Computed values

crystal	case	method	d(O–Ti) [Å]
clean rutile TiO2(110)	surface O atom (bonded to 2 Ti; level with the surface's top heavy atom; one of 6 alike)	r2SCAN+rVV10	1.82